DFT results

fluorinated wurtzite ZnO(0001), with 5.6 bridging F per nm², etch step *ZnF + HF(g) → *ZnF-F + H (on 1 O), where F is shared with Zn and Zn (HF splitting its H-F bond), at a site with one Zn that starts bonded to O at 1.93, O at 1.93, O at 1.94 and F at 2.07 Å, 1.08 nm² cell by r2SCAN+rVV10 (remark: the polar slab has an unscreened field; charges from the smooth valence density) -> Bader charge of the reacting O atom at the transition state -1.29 e, Bader charge of the reacting Zn atom at the transition state 1.31 e, Bader charge of the reacting F atom at the transition state -0.76 e, Bader charge of the reacting H atom at the transition state 0.65 e
α-cristobalite SiO2(101) with 4.9 single silanols per nm², reaction O-H* + V(NEtMe)4 → O-V(NEtMe)3* + HNEtMe (first ligand exchange), 1.63 nm² cell by r2SCAN+rVV10 (remark: the saddle covers only a later part of the step) -> Bader charge of the reacting O atom at the transition state -1.59 e, Bader charge of the reacting H atom at the transition state 0.47 e, Bader charge of the reacting V atom at the transition state 1.89 e, Bader charge of the reacting N atom at the transition state -1.16 e
hydroxylated α-Al2O3(0001) with 15.3 bridging OH/nm², reaction O-H* + [Cu(iPr-amd)]2 → O-Cu2(iPr-amd)* + HiPr-amd (first ligand exchange; iPr-amd = N,N'-diisopropylacetamidinato), A = 1.37 nm² per surface cell by r2SCAN+rVV10 -> Bader charge of the reacting O atom at the transition state -1.59 e, Bader charge of the reacting H atom at the transition state 0.52 e